Simulation summary

Calculations on MgAu₄As₂ (P4₂/mnm) with PBEsol+D3 yield an electronic density of states near the Fermi level (within about 0.4 eV) of 0.222 states/eV per atom. Calculations on Nb₈Mo₆FeNi (Fmmm) (under 6 GPa pressure) with r2SCAN yield an electronic density of states near the Fermi level (within about 0.4 eV) of 0.724 states/eV per atom.